DFT results

r2SCAN+rVV10 predicts that a C atom (bonded to H, N and 2 C; one of 2 alike) of intact adsorbed SiH3(NiPr2) on pristine monoclinic ZrO2(-111) (coverage 0.75 per nm²) has an internuclear distance of the carbon-hydrogen bond of 1.09 angstrom, an internuclear distance of the carbon-nitrogen bond of 1.49 angstrom, an interatomic distance between bonded C atoms of 1.53 angstrom and a height above the topmost non-hydrogen atom of the adsorbate-free surface of 2.2 angstrom.
r2SCAN+rVV10 predicts that a C atom (in C12H29N3Ta; bonded to 3 H and C; one of 7 alike) of the adsorbed product of the step O-H* + Ta(NtBu)(NEt2)3 → O-Ta(NtBu)(NEt2)2* + HNEt2 on am-InGaZnO4 with a surface OH concentration of 6.9 per nm² (coverage 0.86 per nm²) (remark: one small patch, and a learned potential made the glass; the surface is metastable, as it has a lower form; the product may have lower forms) has an internuclear distance of the carbon-hydrogen bond of 1.09 angstrom, an interatomic distance between bonded C atoms of 1.52 angstrom and a height above the topmost non-hydrogen atom of the adsorbate-free surface of 1.6 angstrom.